First-principles data

[r2SCAN] Pt2In3 intermetallic (P-3m1), uniaxial strain ∥ [11-20]: -1%: length of lattice vector a = 4.571 angstrom, unit-cell edge length c = 5.604 angstrom, density ρ = 12.12 g/cm³, average nearest-neighbor distance = 2.739 angstrom, shortest bond length from Pt to its first coordination sphere = 2.728 angstrom, longest Pt–X distance (X = first-shell neighbor) = 3.235 angstrom [measured: unstrained Pt2In3 (D5_13, P-3m1): a = 4.53, c = 5.51 Å]